Relaxed structures from a DFT study of an O vacancy near the interface of amorphous HfO2 on monolayer WS2

They can include metastable forms and reference structures, such as a clean host or a free molecule. Learned potentials proposed many of the starting structures, and made any amorphous part.

A periodic cell (H8Hf46O95S32W16, charge +1, net moment 1 μB), relaxed in r2SCAN+rVV10:
197
Lattice="12.6808 0 0 0 10.9819 0 0 0 19.6542" pbc="T T T"
S 7.658 1.374 1.42
S 10.879 1.345 1.538
S 1.374 1.355 1.52
S 4.519 1.363 1.526
S 2.946 4.095 1.544
S 6.107 4.099 1.503
S 9.309 4.084 1.495
S 12.476 4.083 1.514
S 1.382 6.838 1.506
S 10.891 6.82 1.461
S 4.516 6.873 1.538
S 7.703 6.855 1.478
S 2.972 9.608 1.513
S 6.123 9.613 1.522
S 9.318 9.62 1.504
S 12.508 9.588 1.475
W 7.701 3.167 3.047
W 9.289 5.932 3.037
W 10.939 8.643 3.024
W 7.71 8.68 3.047
W 2.942 0.444 3.094
W 12.491 0.402 3.069
W 6.139 0.469 3.074
W 9.18 0.509 3.053
W 1.365 3.178 3.104
W 4.538 3.19 3.091
W 10.883 3.192 3.083
W 2.954 5.93 3.092
W 6.13 5.94 3.059
W 12.464 5.925 3.06
W 1.387 8.67 3.062
W 4.547 8.699 3.089
S 1.343 1.336 4.649
S 10.843 1.33 4.63
S 6.142 4.114 4.623
S 9.281 4.111 4.622
S 12.457 4.114 4.646
S 1.369 6.844 4.639
S 10.865 6.837 4.601
S 4.559 6.855 4.636
S 7.72 6.859 4.609
S 6.15 9.603 4.643
S 9.323 9.59 4.554
S 12.486 9.557 4.608
S 4.541 1.357 4.651
S 7.669 1.396 4.684
S 2.966 4.106 4.67
S 2.957 9.586 4.651
H 8.911 10.139 6.671
H 11.398 7.41 6.864
O 2.503 1.965 7.246
H 8.944 3.373 7.18
O 11.946 10.649 7.349
O 12.09 2.543 7.418
H 6.324 5.363 7.366
O 12.185 7.477 7.425
O 9.155 10.762 7.369
Hf 10.733 1.174 7.494
O 6.66 6.25 7.57
O 3.641 6.61 7.579
O 1.586 4.713 7.659
O 5.35 3.813 7.796
O 4.333 9.709 7.884
O 8.916 2.817 7.98
O 1.929 9.701 8.046
Hf 3.623 4.721 8.181
Hf 3.124 0.442 8.331
O 5.176 1.025 8.348
Hf 1.096 2.799 8.358
O 11.069 4.899 8.44
O 7.509 8.982 8.424
Hf 12.67 9.258 8.465
Hf 0.114 5.795 8.585
Hf 6.585 2.545 8.704
Hf 3.285 8.136 8.705
Hf 5.967 10.147 8.952
O 1.33 7.441 9.141
Hf 7.198 7.035 9.235
O 7.487 0.639 9.334
O 10.441 0.743 9.421
O 1.19 1.075 9.376
O 9.106 6.381 9.387
Hf 9.078 10.082 9.393
O 3.049 3.196 9.542
O 10.682 8.848 9.453
O 7.45 4.355 9.627
Hf 9.586 4.364 9.647
O 5.284 8.017 9.657
O 0.746 4.218 10.075
O 3.618 5.61 10.061
O 3.335 0.066 10.351
O 12.116 6.531 10.435
O 0.492 9.656 10.442
O 5.971 2.477 10.601
O 11.123 3.206 10.654
O 8.308 8.478 10.734
Hf 10.113 7.401 10.923
O 3.081 8.228 10.899
O 6.084 10.295 11.001
O 8.587 2.61 11.078
O 6.572 6.244 11.136
Hf 0.873 7.834 11.202
Hf 1.225 0.483 11.261
Hf 10.338 1.511 11.341
Hf 2.709 4.051 11.295
O 10.183 5.384 11.44
Hf 4.618 6.778 11.355
O 8.944 10.857 11.374
Hf 7.186 1.062 11.509
Hf 6.819 4.158 11.588
Hf 12.114 4.72 11.668
Hf 4.061 10.065 11.891
O 1.422 5.621 11.982
O 1.82 2.313 12.13
O 11.526 8.24 12.141
O 12.089 0.735 12.184
O 4.811 4.455 12.174
Hf 7.443 9.069 12.526
O 5.393 8.479 12.552
O 2.185 10.312 12.617
O 4.725 0.531 13.008
O 9.121 7.703 13.041
O 6.87 2.444 13.098
O 8.182 4.699 13.065
O 1.373 7.98 13.098
O 3.646 6.668 13.153
O 7.324 10.849 13.327
O 9.967 1.775 13.355
O 12.323 3.607 13.39
O 2.74 4.156 13.641
O 12.148 6.148 13.712
Hf 1.741 6.159 14.018
Hf 11.017 7.871 14.043
Hf 1.342 2.761 14.161
O 5.971 5.946 14.151
Hf 11.545 0.708 14.264
Hf 8.562 3.042 14.324
Hf 4.607 4.482 14.416
Hf 8 6.318 14.418
Hf 1.484 9.495 14.433
O 12.04 9.667 14.384
Hf 5.947 0.896 14.505
Hf 4.892 7.687 14.466
O 7.015 8.285 14.473
O 1.226 0.611 14.624
O 3.475 9.144 14.849
O 4.74 2.501 15.07
O 9.957 6.172 15.089
Hf 11.545 4.803 15.293
O 0.949 4.655 15.377
O 1.241 7.603 15.418
O 12.412 2.151 15.497
O 7.773 4.563 15.514
O 3.47 5.963 15.452
O 7.519 1.854 15.591
O 10.128 3.339 15.611
O 10.211 0.541 15.657
O 9.873 8.729 15.738
O 5.626 10.301 15.697
O 2.26 2.636 16.098
O 5.254 4.512 16.54
O 11.905 6.572 16.473
O 7.818 6.953 16.481
O 5.154 7.778 16.463
Hf 7.018 8.916 16.642
O 1.559 9.764 16.625
Hf 1.254 0.836 16.782
Hf 3.843 9.594 16.874
O 8.041 10.573 17.011
Hf 4.233 2.56 17.073
Hf 10.08 7.188 17.085
Hf 11.184 2.208 17.174
Hf 10.21 10.248 17.221
O 12.04 0.244 17.325
O 3.298 0.592 17.274
O 11.825 4.176 17.294
Hf 7.193 5.075 17.349
Hf 0.76 7.8 17.299
Hf 1.229 4.054 17.354
Hf 3.787 6.107 17.466
Hf 7.689 1.566 17.571
O 1.602 5.999 17.848
O 2.969 8.008 17.809
O 11.517 8.586 17.847
O 5.737 1.62 17.904
O 3.237 4.089 18.023
O 9.701 1.226 18.148
O 0.566 2.277 18.098
O 7.85 3.448 18.134
O 9.137 5.703 18.2
O 8.869 8.601 18.182
O 5.592 9.475 18.162
O 5.644 6.03 18.513
H 9.534 5.013 18.747
H 5.771 10.278 18.672
H 8.835 8.617 19.151
H 5.799 6.59 19.285

A periodic cell (H8Hf46O95S32W16, charge +1, net moment 1 μB), relaxed in r2SCAN+rVV10:
197
Lattice="12.6808 0 0 0 10.9819 0 0 0 19.6542" pbc="T T T"
S 7.67 1.37 1.425
S 10.892 1.34 1.544
S 1.386 1.352 1.521
S 4.532 1.361 1.528
S 2.959 4.091 1.547
S 6.121 4.093 1.506
S 9.323 4.078 1.501
S 12.488 4.078 1.516
S 1.395 6.832 1.507
S 7.719 6.849 1.477
S 10.905 6.814 1.464
S 4.53 6.867 1.536
S 2.983 9.604 1.512
S 6.136 9.612 1.522
S 9.334 9.618 1.504
S 12.52 9.585 1.477
W 9.304 5.928 3.041
W 10.954 8.637 3.026
W 7.724 8.675 3.045
W 2.954 0.44 3.095
W 12.506 0.398 3.072
W 6.152 0.467 3.078
W 9.192 0.505 3.056
W 1.378 3.174 3.106
W 4.55 3.187 3.095
W 7.714 3.162 3.052
W 10.897 3.186 3.087
W 2.968 5.926 3.094
W 6.144 5.936 3.059
W 12.478 5.921 3.063
W 1.399 8.665 3.062
W 4.56 8.694 3.087
S 10.858 1.322 4.634
S 6.155 4.112 4.627
S 9.296 4.108 4.626
S 12.471 4.11 4.649
S 1.382 6.84 4.641
S 10.881 6.834 4.608
S 4.575 6.852 4.634
S 7.734 6.856 4.608
S 6.163 9.598 4.642
S 9.336 9.583 4.551
S 12.499 9.552 4.611
S 1.358 1.333 4.652
S 4.551 1.354 4.654
S 7.68 1.391 4.69
S 2.977 4.103 4.674
S 2.968 9.581 4.65
H 8.979 10.105 6.644
H 11.429 7.375 6.925
H 9.078 3.357 7.163
O 2.43 1.972 7.306
O 9.2 10.73 7.347
O 12.071 2.567 7.417
H 6.321 5.343 7.375
O 11.964 10.618 7.379
Hf 10.751 1.157 7.508
O 6.707 6.218 7.545
O 3.638 6.582 7.535
O 12.21 7.467 7.49
O 1.541 4.742 7.722
O 5.327 3.821 7.814
O 4.31 9.731 7.827
O 9.034 2.778 7.946
O 1.919 9.701 8.118
Hf 3.604 4.715 8.216
O 5.158 1.033 8.288
Hf 3.098 0.446 8.357
Hf 1.038 2.815 8.418
O 7.555 8.967 8.363
Hf 12.644 9.243 8.535
O 11.105 4.961 8.553
Hf 3.331 8.124 8.642
Hf 6.593 2.532 8.663
Hf 0.154 5.833 8.717
Hf 5.991 10.168 8.828
Hf 7.18 7.07 9.193
O 1.376 7.445 9.192
O 7.529 0.629 9.272
O 10.456 0.711 9.435
O 1.02 1.086 9.426
Hf 9.101 10.045 9.376
O 9.064 6.348 9.482
O 10.674 8.797 9.515
O 3.011 3.2 9.574
O 7.511 4.239 9.57
O 5.306 8.029 9.578
Hf 9.614 4.283 9.68
O 3.619 5.636 10.076
O 0.755 4.312 10.152
O 3.191 0.131 10.371
O 0.42 9.607 10.52
O 5.963 2.456 10.551
O 11.186 3.169 10.671
O 12.136 6.752 10.717
O 8.278 8.561 10.714
O 3.185 8.253 10.823
O 5.83 10.541 10.779
O 6.498 6.116 10.953
Hf 10.044 7.286 10.966
O 8.62 2.558 11.067
Hf 1.198 7.922 11.25
Hf 1.244 0.473 11.272
Hf 10.382 1.492 11.342
Hf 2.752 4.087 11.328
Hf 7.19 0.993 11.448
O 10.212 5.288 11.437
Hf 4.684 6.807 11.4
O 8.976 10.826 11.392
Hf 6.792 4.106 11.521
Hf 12.137 4.759 11.742
Hf 4.144 10.077 11.828
O 1.517 5.716 12.01
O 1.845 2.296 12.128
O 12.099 0.693 12.237
O 4.79 4.512 12.195
O 5.418 8.52 12.447
O 2.131 10.001 12.491
O 8.55 7.068 12.633
O 10.34 8.688 12.742
Hf 8.251 9.088 12.687
O 6.798 2.331 13.045
O 8.089 4.535 13.04
O 4.476 0.465 13.139
O 3.53 6.915 13.207
O 0.628 8.046 13.169
O 7.195 10.779 13.204
O 9.906 1.676 13.351
O 12.312 3.503 13.386
O 2.753 4.154 13.624
O 12.071 6.008 13.592
Hf 1.746 6.126 14.046
Hf 1.379 2.726 14.148
O 5.877 6.053 14.117
Hf 11.513 0.731 14.277
Hf 8.494 2.946 14.3
Hf 7.953 6.24 14.347
Hf 11.367 7.899 14.28
Hf 5.909 0.825 14.433
Hf 5.026 7.918 14.38
Hf 1.523 9.529 14.397
Hf 4.621 4.494 14.464
O 7.209 8.328 14.5
O 1.389 0.621 14.583
O 12.129 9.786 14.64
O 3.468 9.175 14.877
O 9.932 6.18 15.031
O 4.769 2.504 15.079
Hf 11.49 4.752 15.207
O 0.905 4.635 15.323
O 1.331 7.624 15.374
O 12.453 2.068 15.514
O 10.114 3.283 15.54
O 7.694 4.483 15.473
O 3.365 5.792 15.49
O 7.48 1.751 15.569
O 5.655 10.182 15.626
O 10.219 0.559 15.724
O 9.95 8.718 15.745
O 2.267 2.649 16.098
O 11.915 6.688 16.237
O 5.166 7.744 16.409
O 7.853 6.902 16.501
O 5.258 4.52 16.557
Hf 7.058 8.855 16.642
O 1.581 9.765 16.646
Hf 1.262 0.831 16.778
Hf 3.859 9.575 16.881
O 8.076 10.515 17.031
Hf 4.238 2.552 17.07
Hf 10.076 7.132 17.056
Hf 11.172 2.188 17.175
O 11.792 4.209 17.217
O 3.311 0.593 17.263
Hf 1.22 4.067 17.313
Hf 7.215 5.041 17.333
Hf 0.799 7.82 17.277
Hf 10.253 10.22 17.261
O 12.058 0.236 17.399
Hf 3.807 6.079 17.442
Hf 7.687 1.511 17.552
O 1.552 6.008 17.82
O 2.989 7.984 17.802
O 5.743 1.611 17.905
O 11.565 8.508 17.864
O 3.222 4.088 18.024
O 0.545 2.31 18.072
O 7.897 3.4 18.078
O 5.609 9.441 18.143
O 9.709 1.205 18.172
O 9.175 5.651 18.196
O 8.934 8.554 18.186
O 5.67 6.007 18.5
H 9.563 4.956 18.744
H 5.796 10.198 18.715
H 8.906 8.514 19.154
H 5.825 6.57 19.27

A periodic cell (H8Hf46O95S32W16), relaxed in r2SCAN+rVV10:
197
Lattice="12.6808 0 0 0 10.9819 0 0 0 19.6542" pbc="T T T"
S 0.012 9.623 1.34
S 1.474 1.401 1.536
S 4.653 1.416 1.532
S 7.821 1.396 1.488
S 11.026 1.411 1.523
S 3.093 4.15 1.546
S 6.238 4.132 1.522
S 9.444 4.106 1.482
S 12.609 4.144 1.518
S 1.507 6.882 1.506
S 4.642 6.913 1.547
S 7.818 6.875 1.495
S 10.991 6.912 1.509
S 9.429 9.639 1.484
S 3.105 9.657 1.51
S 6.247 9.665 1.511
W 12.564 0.332 3.043
W 9.382 5.916 3.05
W 1.49 8.732 3.048
W 7.803 8.704 3.046
W 11.158 8.837 3.011
W 3.076 0.489 3.085
W 6.248 0.489 3.085
W 9.406 0.489 3.052
W 4.666 3.233 3.109
W 7.857 3.228 3.064
W 1.505 3.261 3.106
W 11.017 3.254 3.092
W 3.079 5.975 3.103
W 6.246 5.974 3.076
W 12.596 5.98 3.06
W 4.687 8.741 3.091
S 1.431 1.363 4.598
S 7.843 1.403 4.637
S 6.272 4.148 4.643
S 12.59 4.177 4.649
S 1.485 6.906 4.633
S 7.84 6.89 4.61
S 10.98 6.949 4.554
S 3.077 9.637 4.637
S 9.441 9.588 4.555
S 4.658 1.397 4.66
S 10.982 1.384 4.654
S 9.424 4.133 4.663
S 3.096 4.159 4.696
S 4.678 6.902 4.65
S 6.277 9.645 4.659
S 12.663 9.587 4.71
H 8.986 10.072 6.634
H 11.559 7.367 6.747
H 8.948 3.345 7.108
O 2.365 1.979 7.327
H 6.236 5.384 7.28
O 11.903 10.638 7.392
O 9.129 10.694 7.365
Hf 10.681 1.156 7.458
O 11.977 2.583 7.482
O 6.618 6.245 7.512
O 3.571 6.564 7.546
O 12.208 7.462 7.468
O 1.483 4.724 7.727
O 5.275 3.821 7.783
O 8.896 2.808 7.923
O 4.277 9.722 7.859
O 1.888 9.702 8.105
Hf 3.542 4.689 8.194
O 5.112 1.046 8.277
Hf 3.058 0.451 8.355
Hf 0.971 2.806 8.444
O 7.526 8.922 8.506
Hf 12.63 9.244 8.494
Hf 6.542 2.56 8.636
O 11.076 4.98 8.56
Hf 0.128 5.845 8.704
Hf 3.285 8.107 8.655
Hf 5.959 10.183 8.824
O 7.468 0.649 9.243
Hf 7.09 6.994 9.198
O 1.328 7.454 9.221
O 10.381 0.737 9.414
O 0.954 1.069 9.432
O 9.028 6.367 9.395
Hf 9.065 10.05 9.394
O 10.646 8.806 9.501
O 2.961 3.179 9.577
Hf 9.553 4.268 9.624
O 7.418 4.35 9.557
O 5.25 7.961 9.581
O 3.587 5.602 10.069
O 0.725 4.314 10.174
O 3.132 0.116 10.364
O 5.915 2.5 10.523
O 0.345 9.608 10.485
O 11.138 3.18 10.63
O 12.095 6.754 10.703
Hf 10.04 7.249 10.829
O 3.138 8.222 10.822
O 5.784 10.539 10.764
O 8.374 8.509 10.902
O 8.563 2.615 10.996
O 6.526 6.191 11.079
Hf 1.179 0.438 11.265
Hf 10.34 1.528 11.322
Hf 2.675 4.071 11.325
Hf 1.14 7.953 11.291
O 8.882 10.894 11.325
Hf 7.112 1.039 11.415
O 10.124 5.274 11.363
Hf 4.623 6.781 11.413
Hf 6.759 4.143 11.526
Hf 12.066 4.778 11.739
Hf 4.088 10.068 11.826
O 1.46 5.746 12.024
O 1.79 2.248 12.098
O 4.754 4.532 12.177
O 12.056 0.728 12.257
O 5.307 8.519 12.432
O 2.061 9.893 12.446
Hf 8.363 9.281 12.791
O 6.749 2.417 13.014
O 8.11 4.655 13.006
O 9.438 7.374 12.987
O 4.46 0.481 13.095
O 0.301 8.174 13.111
O 3.489 6.863 13.225
O 7.156 10.854 13.187
O 9.754 1.653 13.299
O 12.266 3.528 13.345
O 10.204 9.705 13.371
O 2.701 4.068 13.599
O 11.956 6.006 13.567
Hf 1.274 2.585 14.118
Hf 1.709 6.011 14.065
O 5.878 6.036 14.111
Hf 11.175 0.369 14.198
Hf 8.439 2.974 14.271
Hf 11.136 7.891 14.282
Hf 5.85 0.821 14.445
Hf 4.589 4.464 14.442
Hf 7.99 6.261 14.358
Hf 4.998 7.9 14.354
O 7.237 8.29 14.371
Hf 1.46 9.459 14.387
O 1.572 0.527 14.58
O 3.45 9.163 14.856
O 12.158 9.672 14.948
O 4.715 2.476 15.067
Hf 11.443 4.713 15.15
O 9.866 6.068 15.195
O 0.842 4.561 15.304
O 1.411 7.554 15.305
O 12.369 1.802 15.379
O 7.641 4.503 15.436
O 7.451 1.743 15.528
O 10.078 3.233 15.465
O 3.318 5.692 15.48
O 5.672 10.144 15.581
O 10.095 0.523 15.809
O 9.81 8.656 15.869
O 2.181 2.597 16.068
O 11.888 6.772 16.116
O 5.151 7.724 16.366
O 5.211 4.483 16.538
O 7.776 6.873 16.466
Hf 7.04 8.828 16.645
Hf 1.183 0.738 16.711
O 1.58 9.687 16.666
Hf 3.82 9.516 16.866
Hf 11.124 2.104 17.087
Hf 4.157 2.486 17.05
O 11.73 4.173 17.145
Hf 10.067 7.072 17.132
O 8.021 10.487 17.108
O 3.265 0.548 17.226
Hf 0.753 7.788 17.212
Hf 1.155 4.006 17.288
Hf 7.136 5.028 17.319
O 11.99 0.155 17.442
Hf 3.744 6.008 17.431
Hf 10.196 10.17 17.363
Hf 7.66 1.501 17.521
O 5.706 1.582 17.84
O 1.478 5.969 17.76
O 2.975 7.911 17.776
O 11.522 8.408 17.921
O 0.451 2.249 17.984
O 7.828 3.389 18.046
O 3.152 4.03 18.006
O 5.586 9.374 18.121
O 9.67 1.217 18.187
O 9.066 5.641 18.243
O 8.855 8.482 18.231
O 5.596 5.971 18.488
H 9.414 4.945 18.819
H 5.788 10.048 18.785
H 8.754 8.356 19.186
H 5.693 6.467 19.315

A periodic cell (H8Hf46O95S32W16), relaxed in r2SCAN+rVV10:
197
Lattice="12.6808 0 0 0 10.9819 0 0 0 19.6542" pbc="T T T"
S 7.653 1.387 1.294
S 1.37 1.391 1.506
S 4.528 1.397 1.521
S 10.863 1.369 1.549
S 2.948 4.126 1.537
S 6.131 4.123 1.512
S 9.292 4.112 1.508
S 12.462 4.109 1.513
S 1.378 6.86 1.498
S 4.519 6.901 1.518
S 7.708 6.901 1.464
S 10.888 6.853 1.452
S 2.966 9.636 1.494
S 12.506 9.62 1.466
S 6.116 9.668 1.514
S 9.325 9.687 1.498
W 9.103 0.596 3.045
W 7.706 3.084 3.045
W 6.141 5.999 3.048
W 9.283 5.993 3.035
W 1.386 8.698 3.048
W 7.712 8.725 3.027
W 10.944 8.677 3.016
W 12.499 0.427 3.064
W 2.934 0.467 3.078
W 6.208 0.549 3.061
W 1.362 3.211 3.097
W 4.539 3.224 3.083
W 10.876 3.217 3.088
W 2.959 5.96 3.083
W 12.458 5.953 3.057
W 4.529 8.726 3.072
S 9.317 9.653 4.526
S 10.83 1.344 4.634
S 1.347 1.37 4.642
S 4.547 1.385 4.631
S 6.163 4.142 4.6
S 9.258 4.14 4.616
S 12.452 4.142 4.644
S 1.369 6.873 4.627
S 4.563 6.889 4.626
S 7.719 6.918 4.599
S 10.866 6.879 4.607
S 2.952 9.616 4.637
S 12.491 9.584 4.6
S 6.146 9.653 4.618
S 2.969 4.137 4.665
S 7.659 1.421 4.794
H 9.003 10.054 6.638
H 11.525 7.368 6.827
H 8.988 3.321 7.1
O 2.4 1.967 7.326
H 6.272 5.371 7.273
O 11.974 10.625 7.37
O 9.201 10.653 7.375
Hf 10.733 1.129 7.457
O 12.021 2.566 7.47
O 6.649 6.233 7.507
O 12.242 7.467 7.475
O 3.605 6.556 7.551
O 1.525 4.714 7.724
O 5.309 3.813 7.786
O 8.959 2.798 7.925
O 4.317 9.716 7.857
O 1.93 9.695 8.111
Hf 3.582 4.683 8.209
O 5.148 1.04 8.285
Hf 3.099 0.446 8.359
Hf 1.007 2.797 8.444
O 11.123 4.981 8.545
O 7.566 8.913 8.502
Hf 12.671 9.243 8.512
Hf 6.585 2.547 8.624
Hf 0.176 5.839 8.705
Hf 3.329 8.102 8.658
Hf 6 10.176 8.823
O 7.512 0.638 9.238
Hf 7.133 6.983 9.19
O 1.369 7.452 9.219
O 10.434 0.718 9.413
O 0.995 1.059 9.432
O 9.074 6.365 9.382
Hf 9.104 10.038 9.398
O 7.465 4.342 9.547
O 10.691 8.799 9.505
O 2.997 3.171 9.58
Hf 9.599 4.261 9.605
O 5.295 7.953 9.58
O 3.634 5.596 10.077
O 0.765 4.313 10.169
O 3.177 0.112 10.369
O 5.964 2.494 10.521
O 0.387 9.6 10.502
O 11.18 3.174 10.615
O 12.138 6.75 10.705
Hf 10.081 7.239 10.828
O 3.184 8.214 10.825
O 5.828 10.533 10.764
O 8.416 8.502 10.901
O 8.605 2.609 10.992
O 6.577 6.183 11.073
Hf 1.225 0.436 11.268
Hf 10.379 1.526 11.318
Hf 2.724 4.07 11.331
Hf 1.19 7.941 11.294
O 8.923 10.89 11.326
Hf 7.152 1.033 11.418
O 10.161 5.265 11.351
Hf 4.677 6.778 11.417
Hf 6.816 4.135 11.523
Hf 12.103 4.772 11.734
Hf 4.136 10.07 11.834
O 1.507 5.742 12.02
O 1.837 2.246 12.097
O 4.807 4.528 12.178
O 12.1 0.731 12.251
O 5.357 8.518 12.429
O 2.109 9.894 12.449
Hf 8.411 9.279 12.791
O 6.8 2.408 13.021
O 8.157 4.644 13.012
O 9.478 7.367 12.986
O 4.521 0.48 13.1
O 0.387 8.134 13.132
O 3.543 6.861 13.229
O 7.207 10.85 13.196
O 9.799 1.651 13.297
O 12.311 3.526 13.338
O 10.258 9.697 13.361
O 11.972 6.001 13.548
O 2.748 4.071 13.593
Hf 1.321 2.589 14.112
Hf 1.761 6.022 14.061
O 5.929 6.04 14.11
Hf 11.226 0.368 14.188
Hf 8.478 2.958 14.296
Hf 11.183 7.888 14.28
Hf 4.637 4.469 14.439
Hf 8.04 6.256 14.356
Hf 5.057 7.907 14.356
O 7.287 8.29 14.373
Hf 1.518 9.459 14.391
Hf 5.91 0.827 14.459
O 1.622 0.531 14.575
O 3.508 9.173 14.853
O 12.213 9.669 14.931
O 4.766 2.485 15.064
Hf 11.487 4.716 15.138
O 9.912 6.07 15.203
O 0.885 4.572 15.292
O 1.485 7.556 15.315
O 12.418 1.804 15.371
O 7.689 4.506 15.44
O 10.13 3.234 15.461
O 3.36 5.684 15.481
O 7.495 1.741 15.567
O 5.725 10.14 15.586
O 10.151 0.52 15.799
O 9.866 8.658 15.868
O 2.226 2.608 16.06
O 11.942 6.787 16.098
O 5.195 7.721 16.366
O 5.26 4.494 16.542
O 7.827 6.879 16.47
Hf 7.095 8.836 16.648
Hf 1.233 0.746 16.702
O 1.631 9.694 16.664
Hf 3.872 9.523 16.866
Hf 4.199 2.503 17.047
Hf 11.172 2.112 17.076
O 11.777 4.185 17.137
Hf 10.123 7.075 17.135
O 8.074 10.495 17.108
O 3.311 0.555 17.218
Hf 0.806 7.791 17.206
Hf 1.202 4.018 17.277
Hf 7.186 5.036 17.318
O 12.046 0.158 17.436
Hf 3.796 6.019 17.431
Hf 10.247 10.181 17.354
Hf 7.69 1.497 17.597
O 1.526 5.976 17.762
O 3.024 7.922 17.783
O 5.73 1.605 17.852
O 11.586 8.402 17.929
O 0.499 2.261 17.974
O 7.894 3.398 18.033
O 3.197 4.043 18.006
O 5.641 9.37 18.12
O 9.733 1.217 18.182
O 8.92 8.493 18.23
O 9.112 5.653 18.25
O 5.646 5.981 18.491
H 9.452 4.96 18.834
H 5.837 9.997 18.831
H 8.828 8.407 19.191
H 5.772 6.504 19.296

A periodic cell (H8Hf46O95S32W16, charge +2), relaxed in r2SCAN+rVV10:
197
Lattice="12.6808 0 0 0 10.9819 0 0 0 19.6542" pbc="T T T"
S 1.397 1.403 1.515
S 4.547 1.409 1.52
S 7.715 1.403 1.488
S 10.914 1.408 1.516
S 2.974 4.143 1.544
S 6.133 4.14 1.506
S 9.329 4.128 1.504
S 12.502 4.133 1.509
S 1.405 6.883 1.501
S 4.54 6.909 1.534
S 7.721 6.886 1.48
S 10.912 6.871 1.471
S 12.511 9.644 1.47
S 2.987 9.651 1.506
S 6.134 9.651 1.515
S 9.324 9.657 1.485
W 9.314 5.976 3.041
W 7.726 8.718 3.042
W 10.923 8.713 3.018
W 2.971 0.488 3.087
W 6.141 0.492 3.076
W 9.307 0.493 3.051
W 12.494 0.471 3.066
W 1.39 3.224 3.098
W 4.564 3.231 3.093
W 7.729 3.232 3.056
W 10.912 3.236 3.082
W 2.976 5.977 3.093
W 6.147 5.979 3.063
W 12.496 5.972 3.058
W 1.4 8.718 3.053
W 4.562 8.733 3.084
S 1.37 1.382 4.64
S 7.728 1.407 4.629
S 10.884 1.384 4.632
S 6.161 4.157 4.631
S 9.311 4.157 4.624
S 12.486 4.161 4.646
S 1.388 6.897 4.637
S 4.577 6.897 4.64
S 7.739 6.898 4.609
S 10.894 6.894 4.593
S 2.968 9.632 4.643
S 6.163 9.637 4.64
S 9.329 9.61 4.563
S 12.492 9.609 4.598
S 4.56 1.398 4.654
S 2.985 4.149 4.669
H 9.013 10.049 6.693
H 11.401 7.352 6.957
H 9.038 3.343 7.135
O 2.396 1.95 7.296
H 6.268 5.352 7.347
O 11.935 10.592 7.346
O 12.046 2.547 7.408
O 9.165 10.717 7.372
Hf 10.743 1.127 7.541
O 6.661 6.229 7.504
O 3.602 6.563 7.531
O 12.206 7.449 7.484
O 1.528 4.717 7.715
O 5.309 3.817 7.769
O 4.311 9.717 7.841
O 8.979 2.773 7.924
O 1.92 9.695 8.085
Hf 3.583 4.693 8.216
O 5.149 1.034 8.268
Hf 3.093 0.44 8.355
Hf 1.014 2.794 8.424
O 11.116 4.958 8.54
O 7.569 8.923 8.487
Hf 12.665 9.232 8.512
Hf 6.569 2.546 8.645
Hf 0.168 5.825 8.72
Hf 3.322 8.104 8.65
Hf 5.989 10.169 8.831
O 7.506 0.643 9.247
Hf 7.132 6.997 9.194
O 1.357 7.458 9.202
O 0.98 1.06 9.417
O 9.068 6.359 9.393
Hf 9.092 10.036 9.42
O 10.463 0.693 9.455
O 7.463 4.327 9.544
O 10.676 8.794 9.494
O 2.991 3.164 9.563
Hf 9.595 4.26 9.63
O 5.293 7.973 9.568
O 3.627 5.595 10.069
O 0.761 4.305 10.164
O 3.162 0.103 10.359
O 5.942 2.495 10.524
O 0.377 9.6 10.49
O 11.178 3.165 10.623
O 12.136 6.742 10.698
Hf 10.08 7.238 10.833
O 3.173 8.208 10.818
O 5.816 10.537 10.765
O 8.407 8.505 10.894
O 8.603 2.609 11.006
O 6.56 6.184 11.06
Hf 1.212 0.434 11.26
Hf 2.717 4.054 11.326
Hf 1.176 7.942 11.29
O 8.92 10.891 11.334
Hf 7.145 1.035 11.419
Hf 10.379 1.528 11.351
O 10.168 5.263 11.36
Hf 4.661 6.777 11.418
Hf 6.797 4.14 11.52
Hf 12.108 4.762 11.743
Hf 4.122 10.064 11.829
O 1.503 5.73 12.019
O 1.823 2.244 12.091
O 4.794 4.532 12.176
O 12.098 0.721 12.274
O 5.345 8.514 12.43
O 2.095 9.888 12.44
Hf 8.401 9.279 12.791
O 6.784 2.419 13.011
O 8.146 4.658 13.001
O 9.475 7.369 12.979
O 4.492 0.489 13.086
O 0.334 8.168 13.106
O 3.534 6.852 13.229
O 7.192 10.85 13.183
O 9.796 1.646 13.316
O 12.299 3.513 13.348
O 10.241 9.699 13.378
O 2.746 4.053 13.596
O 11.993 5.995 13.559
Hf 1.316 2.573 14.116
Hf 1.756 5.995 14.06
O 5.919 6.034 14.12
Hf 11.219 0.355 14.207
Hf 8.481 2.978 14.26
Hf 11.18 7.882 14.271
Hf 5.884 0.822 14.432
Hf 4.633 4.456 14.44
Hf 8.029 6.258 14.355
Hf 5.042 7.901 14.353
O 7.282 8.291 14.373
Hf 1.499 9.452 14.38
O 1.613 0.517 14.583
O 3.489 9.16 14.845
O 12.199 9.659 14.957
O 4.763 2.476 15.08
Hf 11.484 4.706 15.144
O 9.905 6.066 15.191
O 0.882 4.547 15.297
O 1.462 7.543 15.294
O 12.414 1.791 15.387
O 7.684 4.5 15.438
O 7.492 1.744 15.511
O 10.114 3.231 15.473
O 3.356 5.67 15.484
O 5.716 10.136 15.557
O 10.135 0.523 15.822
O 9.85 8.661 15.878
O 2.231 2.586 16.07
O 11.93 6.77 16.102
O 5.19 7.73 16.376
O 7.814 6.88 16.47
O 5.253 4.479 16.564
Hf 7.082 8.842 16.619
Hf 1.226 0.727 16.71
O 1.62 9.676 16.668
Hf 3.852 9.501 16.854
Hf 11.171 2.104 17.084
Hf 4.204 2.469 17.058
O 11.775 4.17 17.148
Hf 10.109 7.064 17.119
O 8.061 10.49 17.142
O 3.305 0.539 17.241
Hf 0.795 7.772 17.192
Hf 1.203 3.995 17.277
Hf 7.165 5.035 17.308
Hf 3.782 5.996 17.429
Hf 10.242 10.164 17.356
O 12.032 0.149 17.465
Hf 7.718 1.52 17.488
O 5.762 1.542 17.846
O 1.524 5.956 17.766
O 3.019 7.902 17.792
O 11.58 8.383 17.939
O 0.5 2.246 17.995
O 3.198 4.013 18.023
O 7.833 3.402 18.084
O 5.624 9.44 18.107
O 9.709 1.24 18.202
O 9.108 5.641 18.249
O 8.913 8.474 18.239
O 5.635 6.002 18.504
H 5.814 10.29 18.532
H 9.465 4.878 18.722
H 5.796 6.685 19.166
H 8.784 8.291 19.177
